First-principles data

Within PBEsol on r2SCAN+rVV10 geometries, a free-standing (010) film of 6 cation layers cut from antipolar orthorhombic (Pbca) HfO2 (indexed on a 10.0 × 5.2 × 5.0 Å cell, in-plane lattice relaxed, with areas as cut, bare) (remark: not checked against measurements) is found to have a γ_surf (mean of both faces) of 1.77 J m⁻², a ΔE_tot w.r.t. the bulk P21/c phase of 506.3 meV per cation, a ΔE_bulk of the parent phase relative to the m-phase (P21/c) of 42.3 meV per cation and a magnitude of the vacuum potential step across the slab of 0.00 eV.
The (011) surface of NiSi (Pnma) (outer planes as cut: Si2/Si2/Ni2/Ni2 at depths of 0.0/1.0/1.7/2.1 Å, axes: 5.2 × 3.4 × 5.6 Å) was studied in optB88-vdW//rev-vdW-DF2 (remark: not checked against measurements; the surface reconstructs far from this termination), where its γ_surf (at mid-range chemical potentials) equals 1.81 J m⁻².